Calculated properties

crystal	symmetry	functional	remark	result
LaAlSi	P-6m2	r²SCAN	-	magnitude of C_Q(Al) 1.20 MHz; highest nuclear quadrupole resonance frequency of aluminum 0.360 MHz; Si-site V_zz -0.88 ×10²¹ V/m²; η_Q(Si) 0.00
PrPd2Al	Pnma	r²SCAN	metallic, and in good metals electrons carry most of the heat	B/G 3.18; speed of longitudinal sound waves 4.22 km/s; sound velocity v_T (shear mode) 1.99 km/s; average elastic wave velocity v_m 2.24 km/s; θ_Debye 247 K; glass limit of κ_lat 0.63 W/m·K
H3PO4	P2_1/c	HSE06	-	calculated direct band gap 8.00 eV; calculated band gap including spin-orbit coupling 8.00 eV
delafossite CuFeO2	-	r²SCAN+U	-	average Bader volume of Cu 14.7 Å3; average Bader volume of Fe 7.6 Å3; average Bader volume of O 11.7 Å3
Cu2Pt3O8	C2/m	r²SCAN+U	-	distance between the nearest platinum and oxygen atoms 1.98 Å; distance between the nearest copper and oxygen atoms 2.03 Å
Ni3VO4(AsO4)	C2/m	r²SCAN+U shifted to the HSE06 gap	-	direct absorption onset at α = 1 μm⁻¹ 4.06 eV; calculated absorption threshold measured from the band-gap energy 0.11 eV; direct absorption onset at α = 10 μm⁻¹ 4.31 eV; coefficient of direct absorption for 589 nm light 0.00 per μm; ideal PCE at 0.5 μm absorber thickness (direct transitions only) 0.0 %
Ba2Sr2BiSbO	I4mm	r²SCAN+rVV10 shifted to the HSE06 gap	-	ordinary-ray index of refraction at a wavelength of 589 nm 3.23; refractive index along the c axis at 589 nm 3.28
KLi2Bi3S6	C2/m	r²SCAN	-	distance between the nearest lithium and sulfur atoms 2.56 Å; distance between the nearest bismuth and sulfur atoms 2.62 Å; distance between the nearest potassium and sulfur atoms 3.03 Å
YWN3	Cmcm	r²SCAN	-	rate of change of the band gap with pressure -8.1 meV/GPa; calculated volumetric deformation potential of the energy gap 1.23 eV; calculated dE_g^dir/d ln V 2.46 eV; inverse volume compressibility 152 GPa
La3Ir2Cu2Ge4	Immm	r²SCAN	-	imaginary part of the dielectric constant due to interband transitions at 3 eV 11; imaginary part of the dielectric constant due to interband transitions at 5 eV 9.2
Sr2GeS8O28	P2_1/c	r²SCAN	-	elastic stiffness constant C11 42.5 GPa; elastic stiffness constant C12 13.7 GPa; elastic stiffness constant C13 11.6 GPa; elastic stiffness constant C22 46.3 GPa; elastic stiffness constant C23 17.2 GPa; elastic stiffness constant C33 46.5 GPa
K2CdPt2O6	C2/m	r²SCAN	-	rate of change of the band gap with pressure 28.5 meV/GPa; calculated volumetric deformation potential of the energy gap -2.33 eV; calculated dE_g^dir/d ln V -2.26 eV; inverse volume compressibility 81.5 GPa
HoYN2	R-3m	r²SCAN	-	occupation n_5d per Ho atom 1.4; DOS-weighted average of E − E_VBM over occupied Ho 5d states -2.05 eV; occupation n_4d per Y atom 1.4; DOS-weighted average of E − E_VBM over occupied Y 4d states -2.01 eV; occupation n_2p per N atom 4.2; DOS-weighted average of E − E_VBM over occupied N 2p states -1.83 eV
CdGa2Cl8	C2/m	r²SCAN+rVV10	-	occupation n_4d per Cd atom 10; DOS-weighted average of E − E_VBM over occupied Cd 4d states -6.70 eV; occupation n_4s per Ga atom 0.9; DOS-weighted average of E − E_VBM over occupied Ga 4s states -7.66 eV; occupation n_4p per Ga atom 1.5; occupation n_3p per Cl atom 5.4
C4H8O2	P-1	r²SCAN+rVV10 shifted to the HSE06 gap	-	static refractive index n(0) 1.53; electronic part of the relative permittivity (ε_el) 2.34; 589 nm refractive index 1.54; Δn(λ → ∞) 0.095; birefringence value (Δn) at λ = 589 nm 0.100; constringence 71
La7Ga3	P6_3mc	r²SCAN	-	volume per atom 32.8 A^3/atom